First-principles data

Crystal & Symmetry & System & Theory & Remark & Magnetic moment [μB per atom] \\
\hline
Ti2CoGa & F-43m & - & PBEsol+SOC & - & 0.50 \\
MnFe2Pd3 & P4/mmm & - & LDA & not the ground state & 1.76 \\
ilmenite-type sodium manganese trichloride & - & +1.5% (11-20) biaxial strain & r2SCAN+rVV10 & - & 1.00 \\
triclinic MnSc$_2$S$_2$Se$_2$ & P1 & - & TASK & - & 0.71 \\